## Pd2Pt2Ba2Sb3 (I-4m2)
r²SCAN+D3(BJ)-ATM results
ΔHf: -0.85 eV per atom

## ordered TiS0.5Se1.5 (Cm)
r²SCAN+rVV10 results
theoretical bandgap: 0.00 eV